DFT results

compound & system & method & remark & ⁶⁷Zn NMR quadrupolar coupling parameter C_Q [MHz] & quadrupole asymmetry parameter η \\
\hline
amorphous form of InGaZnO4 & Zn atom (neighbours O at 1.90, 1.96 and 1.98 Å; nearest metal Zn at 3.14 Å; 2.8 Å from the defect) at interstitial H (charge +1; as a hydroxyl; nearest metals Zn at 2.3 Å, Ga at 2.4 Å, Zn at 2.8 Å, In at 3.0 Å and Ga at 3.1 Å) & LAK on r2SCAN geometries & such values missed their lab check; a learned potential made the glass; the structure isn't a minimum in HSE06; includes a lasting rearrangement of the glass & 34.3 & 0.62 \\